First-principles data

When PtNiAl2 (space group P4/mmm, No. 123) (P4/mmm site ordering, fraction of unlike pairs = 33%) is calculated with PET-OMat-S (machine-learned potential), the energy relative to the Fm-3m ordering is 19.19 meV atom⁻¹.
When BaCa3Ge4O12 (space group Pm, No. 6) ((100) biaxial strain, ε = -1.2%) is calculated with PBEsol (remark: doubtful), the m_h* (harmonic average over directions) is 1.188 mₑ.
We ran PBEsol on ZnSnCl6 (space group P312, No. 149) and found that its Debye temperature from elastic constants is 261.6 K.
When Ca2MnS3 (space group P-3m1) is calculated with PBEsol (remark: not the ground state), the min. optical phonon freq. at Γ (imag. as negative) is 93.83 cm-1.
When CoFe3Ni4 (space group P4/mmm) (+4.5% shear strain between [100] and [001]) is calculated with PBEsol (remark: doubtful), the average DOS within approximately ±0.2 eV of the Fermi level is 0.764 states/eV per atom, the near-E_F spin polarization is -45.59 % and the strain energy E_s is 10.02 meV atom⁻¹.
When Rb2Ag2HfTe4 (space group C2/m, No. 12) ((001) biaxial strain, ε = -1%) is calculated with r2SCAN, the cell volume per atom is 31.8 Å3/atom.
When C12H8AuN5O3 (space group C2, No. 5) ((001) biaxial strain, ε = +0.75%) is calculated with r²SCAN+D3(BJ), the longest C–X distance (X = first-shell neighbor) is 1.421 Å and the out-of-plane strain ε_⊥ for the (001) orientation is -0.611 %.
We ran PBEsol on SrCr2O5 (space group P21/m, No. 11) and found that its v_t (polycrystal) is 3.006 km/s and its Debye temperature from elastic constants is 427.2 K.